First-principles data

Compound & Space group & System & Theory & Remark & Result \\
\hline
α-cristobalite SiO2(101) with 4.9 single silanols per nm² & - & reaction O-GaEt2* + N2O → O-GaEt(OEt)* + N2 (oxidant's insertion; following O-H* + GaEt3 → O-GaEt2* + C2H6; the grafted Ga is bonded to one O and one OH of the surface), 1.63 nm² cell & HSE06-D3(BJ)//r²SCAN+rVV10 & - & lowest unoccupied level of the slab (after the step, with any gaseous product gone, relative to vacuum) -1.14 eV \\
bare monoclinic HfO2(001) & - & O atom (in C5HF6O2; bonded to C, and to Hf of the surface) of reacted hexafluoroacetylacetone (enol) (split into C5HF6O2 (on Hf and O) and H (on O)), coverage 0.95 per nm² & r²SCAN+rVV10 & the surface is metastable, as it has a lower form; other products may be lower & bond length O-C 1.34 Å; bond length O-Hf (to the surface) 2.02 Å; height above the adsorbate-free surface's top heavy atom 1.1 Å \\
alpha-Al2O3 & R-3c & C on Al's site next to Si on Al's site, charge +1, spin 1/2, about C3 symmetry, nucleus: Al with 6 O at 1.88 to 1.96 Å, 2.76 Å from the atom with the most spin & PBEsol on HSE06 geometries & the isotropic part lacks core polarization & isotropic ²⁷Al hyperfine coupling a -2.65 MHz; axial ²⁷Al hyperfine coupling b (A∥ = a + 2b) 1.70 MHz \\